{"compound": "the reaction Ti(CH3)Cl* → TiCl* + CH3* on Al-terminated Al3Ti(110) precovered with 5.7 Al(CH3) per nm²", "system": "1.4 nm² cell", "method": "rev-vdW-DF2", "remark": "this method puts whole depositions too far uphill; the layer rearranges into a lower form than its reference; the layer has a lower arrangement that the search missed; the search may have missed a lower arrangement of the layer", "reaction energy at infinite separation of the adsorbed species [eV]": -0.10}
{"compound": "elementary step CH3CH2CH2* → CH3CHCH2* + H* at the Co/Si-terminated (110) surface of CoSi2", "method": "rev-vdW-DF2", "remark": "not checked against measurements", "reaction energy at infinite separation of the adsorbed species [eV]": -0.08}
{"compound": "surface reaction C6H6* → CHCHCHCHCHCH* over Ir(100)", "method": "r²SCAN+rVV10//rev-vdW-DF2", "remark": "not checked against measurements", "reaction energy at infinite separation of the adsorbed species [eV]": 0.19}
{"compound": "reaction Hf(cyclo[CCHCHCHCH])(NH)* → Hf(cyclo[CCHCHCHCH])* + NH* on Hf/N-terminated HfN(100)", "method": "optB88-vdW//rev-vdW-DF2", "remark": "this method puts whole depositions too far uphill", "reaction energy at infinite separation of the adsorbed species [eV]": 1.99}
{"compound": "bare Ge(100) with asymmetric dimers in a p(2×2) arrangement", "system": "reaction ZnEt* → Zn* + Et* (further dissociation; following ZnEt2 → ZnEt* + Et*; the grafted Zn is bonded to one Ge of the surface), 1.28 nm² cell", "method": "RPBE//r²SCAN+rVV10", "remark": "not checked against measurements", "energy of reaction [eV]": -0.14}
{"compound": "the reaction CHCHCHCHCO* → CCHCHCHCO* + H* on Pt(111)", "method": "rev-vdW-DF2", "remark": "not checked against measurements", "reaction energy at infinite separation of the adsorbed species [eV]": -0.04}
{"compound": "silicon (100)-(2×1) with a single chlorine on each dimer atom", "system": "etch step (*Ge)SiCl3 + *Si-Cl → *Ge-*Si + SiCl4(g), where the two that stay were already bonded before the step (SiCl4 leaving, with a neighbour's Cl; once the site has reacted with 2 Cl2; Ge in place of two of the site's Si neighbours), 1.18 nm² cell", "method": "HSE06-D3(BJ)//r²SCAN+rVV10", "remark": "r2SCAN+rVV10 missed its lab check on desorption; includes the strain of a crowded layer", "reaction energy to the separated products [eV]": -0.55}
{"compound": "dimerized Si0.5Ge0.5(100)-(2×1) with all dimer atoms singly capped by fluorine", "system": "etch step (*Ge)(*Si)(*SiF)GeF + F2(g) → (*Si)(*SiF)GeF2 + *GeF (F2 breaking the Ge-Ge back bond), at the Ge that starts bonded to F at 1.75, Si at 2.40, Si at 2.47 and Ge at 2.43 Å, whose 2.43 Å bond breaks, 1.22 nm² cell", "method": "r²SCAN+rVV10", "remark": "not checked against measurements; one random arrangement of the alloy", "E_rxn (product minus isolated reactants) [eV]": -5.71}
{"compound": "the reaction CHCCHCC* → CCCHCC* + H* on Al/Co-terminated CoAl(110) precovered with 3.3 I per nm²", "system": "0.91 nm² cell", "method": "rev-vdW-DF2", "remark": "not checked against measurements", "reaction energy at infinite separation of the adsorbed species [eV]": 0.17}
{"compound": "dissociative step Si2H6* → 2 SiH3* on the Si-terminated NbSi2(10-12) slab precovered to 6.5 Br nm⁻²", "system": "1.53 nm² cell", "method": "rev-vdW-DF2", "remark": "not checked against measurements; the surface itself rearranges; an adsorbed state may be short-lived", "reaction energy at infinite separation of the adsorbed species [eV]": -0.29}
{"compound": "*CH3CH2I → *CH3CHI + *H on CH2CHCH2*-precovered Rh(111), 3.0 CH2CHCH2* nm⁻²", "system": "1.01 nm² cell", "method": "r²SCAN+rVV10//rev-vdW-DF2", "remark": "not checked against measurements; the layer rearranges into a higher form than its reference, and a lower one may exist; an adsorbed state may be short-lived; the slab's lower magnetic state isn't used", "reaction energy at infinite separation of the adsorbed species [eV]": 0.08}
{"compound": "clean GaN(11-20)", "system": "reaction Mg(C5H5)2(g) → MgC5H5* + C5H5* (dissociative adsorption; MgC5H5 goes to the Ga atom and C5H5 to the N atom) at two top atoms that face each other across a trough (bare Ga and bare N), 1.14 nm² cell", "method": "HSE06-D3(BJ)//r²SCAN+rVV10", "remark": "not checked against measurements; one fragment hasn't reached its own site", "energy change on going from the separated reactants to the product [eV]": -0.97}
{"compound": "the reaction Ta((CH3)3CN)(HN(CH3)2)N* → Ta((CH3)3CN)N* + HN(CH3)2* on N-terminated ε-TaN(10-11)", "method": "optB88-vdW//rev-vdW-DF2", "remark": "this method puts whole depositions too far uphill", "reaction energy at infinite separation of the adsorbed species [eV]": 0.00}
{"compound": "reaction N2H4* → 2 NH2* on Ru(10-15) precovered with 0.6 cymene per nm²", "system": "1.69 nm² cell, cymene: p-cymene", "method": "rev-vdW-DF2", "remark": "not checked against measurements; the search may have missed a lower arrangement of the layer", "reaction energy at infinite separation of the adsorbed species [eV]": -2.47}
{"compound": "Si27C18O45H54 model of porous organosilicate glass (SiCOH) with two methyls for every three silicon atoms", "system": "reaction Si-CH3 + H2S → Si-SH + CH4 of one molecule with one Si-CH3 bond, at one 1.84 Å bond picked as typical, with the attacked Si bonded to 3 O and 1 C, and the leaving C to 3 H and 1 Si at angles of 110°, 111° and 111° to the bond", "method": "rev-vdW-DF2 on r²SCAN+rVV10 geometries", "remark": "the same calculation in r2SCAN+rVV10 missed its lab check on reaction energies; the glass is a bond-switching model", "reaction energy ΔE (from the isolated molecule and bare glass, byproduct released as gas, negative if favorable) [eV]": -0.61}
{"compound": "(0001) surface of rhenium carrying 8.6 F per nm² on the terrace", "system": "etch step *ReF4 + *F → ReF5(g) (the Re is an adatom, and takes F from the terrace), 1.05 nm² cell", "method": "RPBE//r²SCAN+rVV10", "remark": "not checked against measurements; the open-shell product is less sure; the reference surface relaxed to a lower form; the surface rearranged as it relaxed", "reaction energy to the separated products [eV]": 1.13, "E_des of the gaseous product [eV]": 1.04}